Computed values

Formula & Case & Theory & Remark & Bader partial charge on the reacting O atom in the transition-state structure [e] & Bader partial charge on the reacting Mo atom in the transition-state structure [e] & Bader partial charge on the reacting C atom in the transition-state structure [e] \\
\hline
a-SiO$_{2}$ with an OH site density of 4.1 sites/nm² & reaction Mo(MeCp)(CO)2(NO) → Mo(MeCp)(CO)(NO)* + CO (Mo(MeCp)(CO)2(NO) = dicarbonyl(methylcyclopentadienyl)(nitrosyl)molybdenum) at a full inhibitor layer of acetic acid (bound by AcOH + OH* → C2H3O2* + H2O; 3.4 per nm²), in-plane cell area 1.45 nm² & r2SCAN+rVV10 & an unconfirmed saddle; one patch of a glass that a learned potential made; the slab has a lower form & -1.68 & 1.49 & 1.13 \\